crystal & symmetry & case & method & remark & result \\
\hline
C$_2$H$_2$(ads) on Si-terminated WSi$_2$(112), tetragonal phase & - & - & rev-vdW-DF2 & - & shortest adsorbate-to-substrate C–Si bond distance 1.84 Å; shortest adsorbate-to-substrate C–W bond distance 2.33 Å; maximum C-H bond length within the adsorbate 1.11 Å; d_C–C of the adsorbed species 1.44 Å \\
monoclinic InGaZnO$_4$ (IGZO) & P2/m, monoclinic & In vacancy neighboring O-site N, with its cations ordered, in its lowest form at each charge & HSE06 hybrid DFT & depends on the cell's size; not checked against measurements & ΔE$_{form}$ at ε$_{vol}$ = -1.5% (hydrostatic), q = +2, E$_F$ at VBM 234 meV; ΔE$_{form}$ at ε$_{vol}$ = +1.5% (hydrostatic), q = +2, E$_F$ at VBM -262 meV; change in defect formation energy at -2% biaxial strain in the (001) plane for charge state +2, with the Fermi level at the VBM -554 meV; change in defect formation energy at +2% biaxial strain in the (001) plane for charge state +2, with the Fermi level at the VBM 313 meV; ΔE^f (q = +2, E$_F$ = E$_v$, σ ∥ [100], ε = -1%) -2 meV; ΔE^f (q = +2, E$_F$ = E$_v$, σ ∥ [100], ε = +1%) -14 meV \\
Si$_3$Ge:Te (P-4m2, 4.17% of Si sites, [Te] = 1.5×10²¹ cm⁻³) & - & ordered alloy, periodic array of neutral dopants, site beside 2 Si and 2 Ge, at the undoped r2SCAN lattice, site symmetry mm2, no spin-orbit coupling & HSE06 on r2SCAN geometries & not checked against measurements; another form is close in energy, and other methods may prefer it & number of free electrons per dopant atom 2 \\
H-passivated Si(001)-2×1 & - & band of the wag of BH2 bonded to two Si (mixed with the antisymmetric Si-B stretch of BH2 bonded to two Si; bend of SiH bonded to B and two Si; one mode per cell) at the reacting site after the step BH3(g) + H* → BH2* + H2(g) (at a surface Si atom), 2.4 nm² cell & DFT (PBEsol) & not checked against measurements; the product may have lower forms & surface-normal component of the infrared intensity per cell 8.2 km/mol \\
the gas-phase dissociative ionization e⁻ + Rh(SiH3)(CO) → Rh(CO) + SiH3⁺ + 2 e⁻ & - & - & r2SCAN-D4//ωB97X-D3(BJ) & not checked against measurements & 0 K thermochemical limit for the reaction 11.31 eV \\
HfAl & Cmcm & stoichiometric crystal & RPBE + transition-state theory with r2SCAN vibrations & the same calculation in r2SCAN missed its lab check on diffusion in compounds; a lower path may exist & diffusion activation energy Q of Al along [100] for net transport, not tracer diffusion, at 300 °C 3.29 eV; log10 of the mass-transport (non-tracer) diffusion coefficient of Al along the a axis in cm²/s at 100 °C -45.0; log10 of the mass-transport (non-tracer) diffusion coefficient of Al along the a axis in cm²/s at 300 °C -29.5; log10 of the mass-transport (non-tracer) diffusion coefficient of Al along the a axis in cm²/s at 400 °C -25.1 \\
cyclo[CH(O)CHCHCHCH](ads) on Mo(321) & - & - & rev-vdW-DF2 & this method missed its lab check & formation energy w.r.t. H$_2$O(g) + CH$_4$(g) + H$_2$(g) 3.15 eV \\
gaseous TaCl2(OH) & - & name: dichloro(hydroxo)tantalum & ωB97M-V//ωB97X-D3(BJ) & a ground state's spin is unsure; spin-contaminated & Ta 5d contribution to the hole orbital after ionisation without geometry relaxation 68 %; Ta 6s contribution to the hole orbital after ionisation without geometry relaxation 28 %; r.m.s. radius of the orbital that loses an electron on vertical ionisation 1.5 Å \\
reaction PO$_2$F(g) → POF(g) + O(g) & - & - & ωB97M-V//ωB97X-D3(BJ) & not checked against measurements & D_0 4.58 eV \\
a-InGaZnO (In:Ga:Zn = 3:1:2) & - & O atom (bonded to 2 In and 1 Ga at 1.85 to 2.12 Å), defect-free, quenched sample 1 & LAK on r2SCAN geometries & such values missed their lab check; a learned potential made the glass & C_Q(¹⁷O) 4.76 MHz \\
amorphous Si$_3$N$_4$ with surface densities of 4.3 NH$_2$ and 4.3 NH per nm² & - & bis(ethylcyclopentadienyl)ruthenium adsorbed on a full inhibitor layer of benzotriazole (bound by benzotriazole + NH2* → C6H4N3* + NH3; 3.4 per nm²), less one molecule per cell,, 1.16 nm² cell & ωB97M-V//r2SCAN+rVV10 & not checked against measurements; one patch of a glass that a learned potential made; the slab has a lower form & ΔE$_{ads}$ for the molecularly adsorbed state (negative = stable) -1.34 eV \\
a-InGaZnO (In:Ga:Zn = 2:3:1) & - & In atom (bonded to 4 O; 3.73 Å from the defect) at interstitial H (charge +1; as a hydroxyl; nearest metals Ga at 2.4 Å, In at 2.6 Å, In at 2.9 Å, Zn at 3.0 Å and Ga at 3.1 Å) & HSE06 on r2SCAN geometries & such values missed their lab check, which had only other elements; a learned potential made the glass; includes a lasting rearrangement of the glass & ¹¹⁵In nuclear quadrupole coupling constant (C_Q) -186 MHz \\